First-principles data

compound  space group  system  theory  result
TiN  Fm-3m  ordered alloy with Nb on 1 of 8 Ti sites, neutral Ti7NbN8 cell of symmetry Fm-3m  r²SCAN  lattice constant a<sub>avg</sub> expressed for the parent unit cell 4.257 Å
molybdenum  Im-3m  ordered alloy with titanium at a site fraction x = 1/16 on the molybdenum sublattice, neutral Mo<sub>15</sub>Ti supercell, space group Pm-3m  r²SCAN  lattice constant a<sub>avg</sub> expressed for the parent unit cell 3.151 Å
Ru  P63/mmc  ordered alloy with Al on 1 of 16 Ru sites, neutral Ru15Al cell of symmetry P-6m2  RPBE  lattice constant a<sub>avg</sub> expressed for the parent unit cell 2.736 Å; average lattice constant ⟨c⟩ in terms of the host cell 4.322 Å
W  Im-3m  ordered alloy with Sn on 1 of 16 W sites, neutral W15Sn cell of symmetry Pm-3m  RPBE  lattice constant a<sub>avg</sub> expressed for the parent unit cell 3.211 Å
copper  Fm-3m  ordered alloy with zinc at a site fraction x = 1/16 on the copper sublattice, Cu<sub>15</sub>Zn, neutral, Im-3m symmetry  RPBE  lattice constant a<sub>avg</sub> expressed for the parent unit cell 3.686 Å
AlN  P63mc  ordered alloy with Be on 1 of 8 Al sites, wurtzite structure, neutral Al7BeN8 cell of symmetry P3m1  r²SCAN  lattice constant a<sub>avg</sub> expressed for the parent unit cell 3.089 Å; average lattice constant ⟨c⟩ in terms of the host cell 4.970 Å; local magnetic moment on Be 0.01 μB